{"formula": "Sc2RuZn2", "sg": "I4/mmm", "case": "(110) surface, 9.1 Å film", "xc": "HISS", "calculated band gap Eg [eV]": 0.00}